Computed values

We ran r²SCAN+rVV10 on monoclinic In₂SnBi₂ [C2/m] and found that its formation energy is 0.06 eV atom⁻¹.
We ran r²SCAN on the (0001) face of hexagonal Na₂S (sodium sulfide) [P6₃/mmc] and found that its valence band maximum below the vacuum level is 3.51 eV.
We ran r²SCAN+rVV10 on cubic ordered GaAs₀.₇₅P₀.₂₅ [P4̄3m] and found that its net spin moment is 0.00 μB/atom.
When hexagonal HoNiAl (213̄0) [P6̄2m] (nonmagnetic calculation) is calculated with r²SCAN, the specific surface energy is 1.58 J/m^2.
We ran HSE06 on trigonal Na₃BrCl₂ [P3̄m1] and found that its computed smallest direct gap is 5.53 eV.
We ran HSE06 on tetragonal ZnZrN₂ [I4₁/amd] and found that its computed smallest direct gap is 2.55 eV.
When the (110) surface of chalcopyrite CuInS2 [I-42d] is calculated with r²SCAN+rVV10, the specific surface energy is 0.66 J/m^2.
We ran r²SCAN on β-DyAl₃ and found that its volume per atom is 19.1 Å3/atom.
When tetragonal thallium indium ditelluride [I4/mcm] is calculated with r²SCAN+rVV10, the net spin moment is 0.00 μB/atom.
We ran r²SCAN on rhombohedral Al₆C₃N₂ (0001) [R3̄m] and found that its work function Φ is 3.64 eV.
We ran r²SCAN on monoclinic Cu₂HgSiSeS₃ [Cm] and found that its net spin moment is 0.00 μB/atom.
We ran r²SCAN disordered spins on tetragonal Fe₃CoAl₄ [P4/mmm] (transition: Néel) and found that its Néel temperature in the mean-field approximation from disordered local moments is 664 K.